{"formula": "LaInO3", "sg": "P21/m", "case": "neutral La vacancy, 30-atom cell", "xc": "HISS", "calculated HOMO-LUMO gap [eV]": 2.205, "net magnetic moment of the simulation cell (spin only) [μ_B]": 3, "largest atomic spin magnetic moment [μ_B]": 0.837}
{"formula": "Ni12AlSi3", "sg": "P4/mmm", "xc": "PBEsol", "C33 [GPa]": 333.1, "C44 [GPa]": 146.5, "polycrystalline Poisson's ratio ν (Hill average)": 0.289}
{"formula": "ordered Ta0.5Nb0.5AsSe", "sg": "C2/c", "xc": "r2SCAN", "average distance between Ta and its 9 nearest neighbours [Å]": 2.745, "average distance between Nb and its 9 nearest neighbours [Å]": 2.753}
{"formula": "Sc2SbS", "sg": "R-3m", "xc": "HSE06", "density of electronic states g(E) within roughly 0.4 eV on either side of the Fermi level [states/eV per atom]": 0.361}
{"formula": "Ta2Co", "sg": "I4/mcm", "case": "Sn_Co, on 1 of 8 sublattice sites", "xc": "PET-OMat-S (machine-learned potential)", "ΔE_sub [eV]": 1.70}
{"formula": "Y2Sc2O", "sg": "P4/mmm", "case": "Lu_Sc (12-fold site), on 1 of 12 sublattice sites", "xc": "MS1", "density of electronic states g(E) within roughly 0.4 eV on either side of the Fermi level [states/eV per atom]": 1.014}
{"formula": "ZrTi2Ni9", "sg": "R-3m", "xc": "PBEsol", "mean atomic volume [Å³ per atom]": 11.7}
{"formula": "NbOBr2", "sg": "C2", "case": "nanosheet, 2-layer", "xc": "HSE06+D3", "calculated smallest valence-to-conduction band gap at the same k-point [eV]": 2.129}